Ti3AlC(001)–amorphous HfO2–Ti3AlC(001) junction, Al atom (bonded to 7 Ti at 2.68 to 2.92 Å and 1 Hf at 2.75 Å; 3.8 Å from the defect's centre; 0.3 Å into the electrode from the electrode's outer plane) at Si on Hf's site (3.2 Å into the amorphous HfO2 from the electrode's outer plane) in a stack
functional: r2SCAN ΔSCF
remark: atoms' shifts narrowly missed their lab check; one small model of the interface; the stack's own moments are left out
Al 2p binding energy relative to the Fermi level, calibrated to one measured line: 71.51 eV

amorphous Al2O3 between Ru(0001) electrodes, Al atom (bonded to 4 O at 1.74 to 1.77 Å; 4.4 Å into the amorphous Al2O3 from the electrode's outer plane) in a stack
functional: r2SCAN ΔSCF
remark: atoms' shifts narrowly missed their lab check; one small model of the interface; the stack has a lower, rebuilt form; the oxide's binding energies are probably too high
Al 2p binding energy relative to the Fermi level, calibrated to one measured line: 75.12 eV